Crystal	Symmetry	System	Functional	Remark	Result
Ca3Au2Ga7	C2/m	neutral Ga-on-Au antisite, 36-atom cell, from the pure elements	PBEsol	-	defect formation energy 0.58 eV
CoAuF6	-	neutral vacant F site (site 2 of 3) in a sheet, 32-site supercell	r2SCAN+rVV10	-	total magnetic moment per cell 15 Bohr magnetons; maximum local spin moment 2.998 Bohr magnetons
RuPt	P4/nmm	-	r2SCAN+SOC	-	electronic DOS in a window of about ±0.4 eV centered on the Fermi energy 0.922 states/eV per atom
SnCd3Se4	I-42m	Pb-on-Sn substitution, substitution level 1/4	HSE06	-	calculated largest eigenvalue gap in the neighborhood of the Fermi level 1.536 eV; calculated energy separation between the highest filled and lowest empty states 1.536 eV
Al2PAs	P-6m2	Ge-on-As substitution, substitution level 1/9	rev-vdW-DF2	doubtful: it includes the strain energy of another functional's geometry	substitution energy E_sub 0.95 eV
Ag3Pt	R-3m	-	PBEsol	-	min. optical phonon freq. at Γ (imag. as negative) 48.62 cm⁻¹
Sc2N	R-3m	neutral vacant N site (site 2 of 2), 24-site supercell	WC	-	electronic DOS in a window of about ±0.4 eV centered on the Fermi energy 0.950 states/eV per atom
Al5NiTi	R3m	-	r2SCAN+SOC	-	electronic DOS in a window of about ±0.4 eV centered on the Fermi energy 0.492 states/eV per atom
Ru2V5	C2/m	(100) surface, 9.3-Å-thick slab	r2SCAN	-	electronic DOS in a window of about ±0.2 eV centered on the Fermi energy 0.993 states/eV per atom
Pb8Sn2Se5Te5	P1	Cl substituting for Te (site 2 of 5), 1 in 10	LDA	doubtful: it includes the strain energy of another functional's geometry	substitution energy E_sub -0.72 eV
GaHf3C2	P63/mmc	neutral N at an interstitial site, 36-site supercell	r2SCAN+SOC	-	electronic DOS in a window of about ±0.4 eV centered on the Fermi energy 0.235 states/eV per atom
Co2NiSe4	C2/m	(010) surface, 7.1-Å-thick slab	LDA	-	work function 5.23 eV
Co8RhTi3	P2/m	-	PBEsol	-	Hill-averaged shear modulus GH 113.8 GPa; VRH-averaged elastic modulus E 294.2 GPa; maximum local spin moment 0.262 Bohr magnetons; VRH Poisson's ratio 0.293; longitudinal sound velocity vl (polycrystalline) 6.650 km s⁻¹; transverse acoustic velocity vT in polycrystalline form 3.599 km s⁻¹
SrRuIr2Ga4	R-3m	-	r2SCAN-L	-	electronic DOS in a window of about ±0.4 eV centered on the Fermi energy 0.387 states/eV per atom
Ag2PtRhBa8	P2/m	neutral vacant Ag site, 24-atom cell, chemical potentials of the pure elements	PBEsol	-	defect formation energy 0.19 eV
MoCrV5Ti	Immm	-	LDA	-	calculated band-gap energy 0.00 eV